Calculated properties

Within PBEsol, W5Cu [Cmmm] is found to have an incompressibility of 286 GPa.
Within r²SCAN, alpha-BaZrP<sub>2</sub>O<sub>8</sub> (remark: without LO-TO splitting) is found to have a highest optical phonon frequency at Γ of 1192 cm-1.
Ca<sub>2</sub>ZnAsSb [Cmc2<sub>1</sub>] was studied in HISS+SOC, where its theoretical E<sub>g</sub> equals 1.2 eV.
Within PBEsol, Pt<sub>3</sub>Sn<sub>2</sub>Pb [R32] is found to have a volume of 21 Å3/atom.